DFT results

## HfMnPd6 (space group P4/mmm, tetragonal)
WC results
electronic density of states near the Fermi level (within about 0.4 eV): 0.728 states/eV per atom
spin polarization near the Fermi level: 11.70 %
max. atomic spin moment ms: 4.012 μB

## Au4AgCu2 (space group Pbam, orthorhombic), neutral Cu on the Au site (11-fold site), supercell of 28 atoms
r²SCAN+SOC results
electronic density of states near the Fermi level (within about 0.4 eV): 0.306 states/eV per atom